formula	theory	remark	jump rate per path over the step edge to the lower terrace at 25 °C [s⁻¹]	jump rate per path over the step edge to the lower terrace at 100 °C [s⁻¹]	jump rate per path over the step edge to the lower terrace at 250 °C [s⁻¹]	jump rate per path over the step edge to the lower terrace at 400 °C [s⁻¹]
single Cr adatom at an A step (with a square microfacet) of Au(111)	transition-state theory on RPBE with r2SCAN+rVV10's prefactor	the same calculation in r2SCAN+rVV10 missed its lab check on barriers	4e+06	5.8e+07	1.2e+09	6.5e+09
single Mg adatom at an A step (with a square microfacet) of Pd(111)	transition-state theory on RPBE with PBEsol's prefactor	the same calculation in r2SCAN+rVV10 missed its lab check on barriers; the slab's magnetism may be an artefact	20000	880000	6.4e+07	6.9e+08
a single Sn adatom at a B step (with a triangular microfacet) of Zn(0001)	transition-state theory on r2SCAN+rVV10	this method missed its lab check on barriers	0.30	120	110000	4.7e+06
a single Bi adatom at an A step (with a square microfacet) of Hf(0001)	transition-state theory on r2SCAN+rVV10 with PBEsol's prefactor	this method missed its lab check on barriers; the slab's magnetism may be an artefact	0.035	18	21000	1.1e+06
single Ni adatom at an A step (with a square microfacet) of Re(0001)	transition-state theory on RPBE with r2SCAN+rVV10's prefactor	the same calculation in r2SCAN+rVV10 missed its lab check on barriers	2600	180000	2.3e+07	3.3e+08
single Ta adatom at a close-packed step on the Ir(100) surface	transition-state theory on PBEsol with r2SCAN+rVV10's prefactor	the same calculation in r2SCAN+rVV10 missed its lab check on barriers	1.6e-26	7.7e-19	4.4e-10	3.1e-05
single Ta adatom at an A step (with a square microfacet) of Cu(111)	transition-state theory on RPBE with r2SCAN+rVV10's prefactor	the same calculation in r2SCAN+rVV10 missed its lab check on barriers; the adatom is metastable, as it's lower once it enters or rearranges the surface; functionals disagree on its spin	1.9e-05	0.053	430	64000